DFT results

| Crystal | Space group | Case | Method | Remark | Harmonic average of the effective mass of holes over crystal directions [m_0] |
|---|---|---|---|---|---|
| AgCdAlTe₃ | Cm | - | GGA-PBEsol | doubtful | 0.167 |
| C₆H₁₈AlCl₃N₂ | Pnma | uniaxial strain ε = -1% along [100] | rVV10 | doubtful | 2.907 |
| C₅H₅BrClN | Pca2₁ | P = 1.5 GPa | HISS | doubtful | 3.450 |
| Pb₂GaNbO₆ | Fm3̄m | - | MS0 | - | 0.467 |
| HgCdZn2TeSe3 | Pm | - | r2SCAN meta-GGA | doubtful: the gap is so narrow that the bands may be inverted | 0.126 |
| InScZnO₄ | R3m | - | WC | - | 0.836 |
| Mg₃S₂Se | R3m | - | GGA-PBEsol | - | 0.661 |
| Ti₂RuNiP₂ | I4̄2d | - | BLYP | - | 0.670 |